Calculated properties

Al3BN2As2 (Pmm2) by DFT (PBEsol) -> DOS within ~0.2 eV of EF 0.200 states/eV per atom
TiTaRu2 (P4/mmm), using the TiWRu2 cell parameters by r²SCAN+SOC -> DOS within ~0.2 eV of EF 0.729 states/eV per atom, ⟨vF⟩ 4.252 10⁵ m/s
GePbCSn (P3m1) by r2SCAN meta-GGA -> DOS within ~0.2 eV of EF 0.540 states/eV per atom, ⟨vF⟩ 6.206 10⁵ m/s
TaSi3C4 (P3m1) by GFN1-xTB (tight binding) -> DOS within ~0.2 eV of EF 0.389 states/eV per atom
hcp Al (P63/mmc) by r²SCAN+rVV10 -> DOS within ~0.2 eV of EF 0.380 states/eV per atom, ⟨vF⟩ 15.27 10⁵ m/s
B2 RuAl (Pm-3m), +1.2% uniaxial strain along [110] by WC+SOC -> DOS within ~0.2 eV of EF 0.801 states/eV per atom, ⟨vF⟩ 5.402 10⁵ m/s
InWO2 (R-3m) by DFT-LDA -> DOS within ~0.2 eV of EF 0.387 states/eV per atom
SnGe (R-3m), uniaxial [11-20] strain of +2.25%, laterally clamped by PBE+SOC -> DOS within ~0.2 eV of EF 0.051 states/eV per atom
CoNi2Cu2 (I4/mmm) by r2SCAN meta-GGA -> DOS within ~0.2 eV of EF 0.876 states/eV per atom, spin polarisation near the Fermi level -66.73 %, maximum site-projected spin moment 1.947 μ_B
BaNi2GeAs (C2/m), +1% [010] uniaxial strain by DFT (PBE) -> DOS within ~0.2 eV of EF 0.650 states/eV per atom
Si2CGe (Pmn21) by GFN1-xTB (tight binding) (remark: doubtful: it relaxed to a cell whose proportions differ from the given one's by over 8%) -> DOS within ~0.2 eV of EF 0.071 states/eV per atom
TaPtS4 (C2/m) by rev-vdW-DF2 -> DOS within ~0.2 eV of EF 0.548 states/eV per atom
V3Al (Pm-3n), ferromagnetic by DFT (PBE) -> DOS within ~0.2 eV of EF 1.790 states/eV per atom, spin polarisation near the Fermi level -0.48 %, maximum site-projected spin moment 0.211 μ_B
Heusler Ru2TiSn (Fm-3m), using the Ru2FeSn cell parameters by DFT-LDA -> DOS within ~0.2 eV of EF 0.093 states/eV per atom
VWSe4 (P-6m2), using the TaWSe4 cell parameters by PBE+D3(BJ) -> DOS within ~0.2 eV of EF 0.215 states/eV per atom, spin polarisation near the Fermi level -42.05 %, maximum site-projected spin moment 0.871 μ_B
MnFe3 (Pmm2), biaxial ε∥ = +1.6%, (010) plane by PW91 -> DOS within ~0.2 eV of EF 1.124 states/eV per atom, ⟨vF⟩ 3.001 10⁵ m/s, E_strained − E_unstrained 8.697 meV per atom, mean in-plane normal stress in the tension-positive convention 8.448 GPa